DFT results

Q: What does the study of a defect in HSE06 (with r2SCAN+rVV10's lattice and size correction) give for Ge on Cd's site in Mg2CdSe3 (Cc)?
A: The donor level below the CBM (HSE06) is 1.42 eV and the deepest defect level from the nearest band edge (HSE06) is 1.42 eV.